Calculated properties

## PtSe2 on SnS
r²SCAN+rVV10 results
interlayer binding energy: 19.6 meV/Å^2
d_interlayer: 3.26 Å
interfacial dipole: 0.264 eV

## vertical W0.25Mo0.75Se2/GeSe heterostructure of monolayers
r²SCAN+rVV10 results
interlayer binding energy: 20.1 meV/Å^2
d_interlayer: 3.35 Å
interfacial dipole: -0.00625 eV

## GeS on PtSSe
r²SCAN+rVV10 results
interlayer binding energy: 17.8 meV/Å^2
d_interlayer: 3.27 Å
interfacial dipole: -0.0542 eV

## vertical Bi2Te3/MoS2 heterostructure of monolayers
r²SCAN+rVV10 results
interlayer binding energy: 15.4 meV/Å^2
d_interlayer: 3.49 Å
interfacial dipole: -0.0842 eV

## vertical MgBr2/ZrS3 heterostructure of monolayers
r²SCAN+rVV10 results
interlayer binding energy: 12.0 meV/Å^2
d_interlayer: 3.51 Å
interfacial dipole: -0.0342 eV

## vertical BiOCl/PbFI heterostructure of monolayers
r²SCAN+rVV10 results
interlayer binding energy: 10.1 meV/Å^2
d_interlayer: 3.55 Å
interfacial dipole: 0.0178 eV

## vertical WTeS/SnSe heterostructure of monolayers
r²SCAN+rVV10 results
interlayer binding energy: 20.5 meV/Å^2
d_interlayer: 3.27 Å
interfacial dipole: 0.148 eV

## HfNBr on BiOBr
r²SCAN+rVV10 results
interlayer binding energy: 12.5 meV/Å^2
d_interlayer: 3.54 Å
interfacial dipole: -0.0124 eV

## vertical W0.5Mo0.5S2/PtTeSe heterostructure of monolayers
r²SCAN+rVV10 results
interlayer binding energy: 16.1 meV/Å^2
d_interlayer: 3.39 Å
interfacial dipole: -0.0348 eV

## vertical Ca(OH)2/GeSe heterostructure of monolayers
r²SCAN+rVV10 results
interlayer binding energy: 15.0 meV/Å^2
d_interlayer: 2.31 Å
interfacial dipole: -0.285 eV

## vertical W0.75Mo0.25Te2/ZrS2 heterostructure of monolayers
r²SCAN+rVV10 results
remark: unreliable, as it has next to no gap
interlayer binding energy: 15.9 meV/Å^2
d_interlayer: 3.59 Å
interfacial dipole: -0.298 eV

## vertical GaSe/phosphorene heterostructure of monolayers
r²SCAN+rVV10 results
interlayer binding energy: 15.8 meV/Å^2
d_interlayer: 3.50 Å
interfacial dipole: -0.0962 eV

## phosphorene on Bi2Te2S
r²SCAN+rVV10 results
interlayer binding energy: 16.6 meV/Å^2
d_interlayer: 3.52 Å
interfacial dipole: 0.0526 eV

## LaOCl on ZrSeS
r²SCAN+rVV10 results
interlayer binding energy: 11.3 meV/Å^2
d_interlayer: 3.27 Å
interfacial dipole: -0.0727 eV

## vertical W0.5Mo0.5Te2/MoTe2 heterostructure of monolayers
r²SCAN+rVV10 results
interlayer binding energy: 17.1 meV/Å^2
d_interlayer: 3.90 Å
interfacial dipole: 0.0186 eV

## vertical WSTe/W0.75Mo0.25S2 heterostructure of monolayers
r²SCAN+rVV10 results
interlayer binding energy: 18.2 meV/Å^2
d_interlayer: 3.71 Å
interfacial dipole: -0.102 eV

## BiOCl on PtSe2
r²SCAN+rVV10 results
interlayer binding energy: 12.3 meV/Å^2
d_interlayer: 3.38 Å
interfacial dipole: -0.0694 eV

## vertical InOBr/In2Se3-oct heterostructure of monolayers
r²SCAN+rVV10 results
interlayer binding energy: 10.2 meV/Å^2
d_interlayer: 3.48 Å
interfacial dipole: -0.0490 eV

## vertical PtSSe/ZrS2 heterostructure of monolayers
r²SCAN+rVV10 results
interlayer binding energy: 14.6 meV/Å^2
d_interlayer: 3.37 Å
interfacial dipole: -0.111 eV

## vertical BN/ZrSe3 heterostructure of monolayers
r²SCAN+rVV10 results
interlayer binding energy: 15.7 meV/Å^2
d_interlayer: 3.51 Å
interfacial dipole: -0.111 eV

## vertical BiClTe/WSi2N4 heterostructure of monolayers
r²SCAN+rVV10 results
interlayer binding energy: 14.7 meV/Å^2
d_interlayer: 3.53 Å
interfacial dipole: 0.128 eV

## MgPSe3 on phosphorene
r²SCAN+rVV10 results
interlayer binding energy: 15.1 meV/Å^2
d_interlayer: 3.57 Å
interfacial dipole: -0.0697 eV

## vertical ZrSe2/GaSe heterostructure of monolayers
r²SCAN+rVV10 results
interlayer binding energy: 13.0 meV/Å^2
d_interlayer: 3.47 Å
interfacial dipole: 0.117 eV

## vertical Mg(OH)2/WSe2 heterostructure of monolayers
r²SCAN+rVV10 results
interlayer binding energy: 14.0 meV/Å^2
d_interlayer: 2.71 Å
interfacial dipole: -0.0939 eV

## vertical HfSeS/MoTe2 heterostructure of monolayers
r²SCAN+rVV10 results
interlayer binding energy: 15.4 meV/Å^2
d_interlayer: 3.59 Å
interfacial dipole: 0.114 eV

## vertical MgCl2/WSeTe heterostructure of monolayers
r²SCAN+rVV10 results
interlayer binding energy: 11.8 meV/Å^2
d_interlayer: 3.69 Å
interfacial dipole: -0.112 eV

## vertical SrFI/phosphorene heterostructure of monolayers
r²SCAN+rVV10 results
interlayer binding energy: 12.2 meV/Å^2
d_interlayer: 3.70 Å
interfacial dipole: -0.108 eV

## vertical WSi2N4/PtTe2 heterostructure of monolayers
r²SCAN+rVV10 results
interlayer binding energy: 16.7 meV/Å^2
d_interlayer: 3.54 Å
interfacial dipole: -0.206 eV

## vertical CdCl2/PdS2 heterostructure of monolayers
r²SCAN+rVV10 results
interlayer binding energy: 11.1 meV/Å^2
d_interlayer: 3.29 Å
interfacial dipole: -0.0625 eV

## vertical MoTe2/PtSeTe heterostructure of monolayers
r²SCAN+rVV10 results
interlayer binding energy: 15.6 meV/Å^2
d_interlayer: 3.87 Å
interfacial dipole: -0.0617 eV

## MoTeSe on Mo0.5W0.5S2
r²SCAN+rVV10 results
interlayer binding energy: 17.6 meV/Å^2
d_interlayer: 3.46 Å
interfacial dipole: 0.0103 eV

## PtSeTe on PtTeS
r²SCAN+rVV10 results
remark: unreliable, as it has next to no gap
interlayer binding energy: 16.2 meV/Å^2
d_interlayer: 3.41 Å
interfacial dipole: -0.560 eV